When the reaction Ni(tmeda)Cl2(g) + 10/3 SiH2I2(g) → NiSi(s) + tmeda(g) + 5/3 SiI4(g) + 2/3 SiHCl3(g) + 3 H2(g) (tmeda: tetramethylethylenediamine) is calculated with CCSD(T) with measured sublimation enthalpies and rev-vdW-DF2's formation energy of the solid, the Δ_rH(298 K) is -1.36 eV. When the net process consuming one WBr5(g) and 5/3 (CH3)2NNH2(g) and producing 5/3 CH3NCH2(g), 5/6 N2(g) and 5 HBr(g) per atom of solid W deposited is calculated with CCSD(T) with measured sublimation enthalpies, the Δ_rH(298 K) is 0.18 eV. When the reaction MoO2Cl2(g) + 10 SiHCl3(g) → MoSi2(s) + 8 SiCl4(g) + 3 H2(g) + 2 H2O(g) is calculated with ωB97M-V with measured sublimation enthalpies and rev-vdW-DF2's formation energy of the solid (remark: this method missed its lab check), the Δ_rH(298 K) is -4.17 eV. We ran ωB97M-V with measured sublimation enthalpies on the reaction Rh(Me-amd)(CO)2(g) + AlH3(N(CH3)3)(g) → Rh(s) + AlH2(Me-amd)(g) + N(CH3)3(g) + 2 CO(g) + 1/2 H2(g) (Me-amd: N,N'-dimethylacetamidinate) (remark: this method missed its lab check) and found that its Δ_rH(298 K) is -0.77 eV. When the reaction Ir(hfac)(CO)2(g) + 15/4 O2(g) → Ir(s) + 3 CF2O(g) + 4 CO2(g) + 1/2 H2O(g) (hfac: hexafluoroacetylacetonate) is calculated with CCSD(T) with measured sublimation enthalpies, the Δ_rH(298 K) is -16.57 eV. We ran ωB97M-V with measured sublimation enthalpies and rev-vdW-DF2's formation energy of the solid on ScI3(g) + 5/4 Si2H6(g) → ScSi(s) + 3/2 SiI2(g) + 15/4 H2(g) (remark: this method missed its lab check) and found that its Δ_rH(298 K) is 1.77 eV. When the reaction Ru(PhEt)(chd)(g) + 7 N2H4(g) → Ru(s) + 14 HCN(g) + 16 H2(g) (PhEt: ethylbenzene, chd: 1,3-cyclohexadiene) is calculated with ωB97M(2) with measured sublimation enthalpies (remark: the same calculation in ωB97M-V missed its lab check), the Δ_rH(298 K) is 11.21 eV. When the reaction Cu(acac)2(g) + H2(g) → Cu(s) + Hacac(g) + CH3CCH(g) + CH2CO(g) + H2O(g) (Hacac: acetylacetone (enol), acac: acetylacetonate) is calculated with ωB97M(2) with measured sublimation enthalpies (remark: the same calculation in ωB97M-V missed its lab check), the Δ_rH(298 K) is 2.01 eV. When the reaction Pt(MeCp)(CH3)3(g) + 9 HCOOH(g) → Pt(s) + 18 CO(g) + 17 H2(g) is calculated with ωB97M(2) with measured sublimation enthalpies (remark: the same calculation in ωB97M-V missed its lab check), the Δ_rH(298 K) is 13.22 eV. We ran CCSD(T) with measured sublimation enthalpies and rev-vdW-DF2's formation energy of the solid on the reaction 5 Ti(N(CH3)2)2Cl2(g) + 3 SiCl4(g) + 6 H2(g) → Ti5Si3(s) + 10 CH3NCH2(g) + 22 HCl(g) and found that its Δ_rH(298 K) is 30.52 eV. We ran CCSD(T) with measured sublimation enthalpies and rev-vdW-DF2's formation energy of the solid on the reaction NiCp(NO)(g) + 2/3 Si3H8(g) → NiSi2(s) + 1/3 CpH(g) + 2/3 C2H2(g) + HCN(g) + CO(g) + 3 H2(g) and found that its Δ_rH(298 K) is -1.06 eV. We ran ωB97M-V with measured sublimation enthalpies and rev-vdW-DF2's formation energy of the solid on the reaction CoH(PF3)4(g) + 2 SiH3CH3(g) → CoSi2(s) + 4 PF3(g) + 5/2 H2(g) + 2 CH4(g) (remark: this method missed its lab check) and found that its Δ_rH(298 K) is -1.27 eV. When the reaction Ni(dmap)2(g) + 3/2 [Al(CH3)2Cl]2(g) → NiAl(s) + 1/2 Al(dmap)(CH3)2(g) + 3/2 Al(dmap)Cl2(g) + 5 CH3(g) (dmap: 1-dimethylamino-2-propoxide) is calculated with ωB97M(2) with measured sublimation enthalpies and rev-vdW-DF2's formation energy of the solid (remark: the same calculation in ωB97M-V missed its lab check), the Δ_rH(298 K) is 5.87 eV. When the reaction Mo((CH3)3CN)2(N(CH3)2)2(g) + 12 HCOOH(g) → Mo(s) + 2 CH3C(CH2)CH3(g) + 8 CO2(g) + 8 CO(g) + 13 H2(g) + 4 NH3(g) is calculated with ωB97M(2) with measured sublimation enthalpies (remark: the same calculation in ωB97M-V missed its lab check), the Δ_rH(298 K) is 4.40 eV. When the reaction 7/3 Ti(C6H6)2(g) + 7 SiH2Cl2(g) → TiSi2(s) + 4/3 TiCl3(g) + 7/3 C6H6(g) + 5 SiCl2(g) + 7 C2H2(g) + 7 H2(g) is calculated with CCSD(T) with measured sublimation enthalpies and rev-vdW-DF2's formation energy of the solid, the Δ_rH(298 K) is 20.37 eV.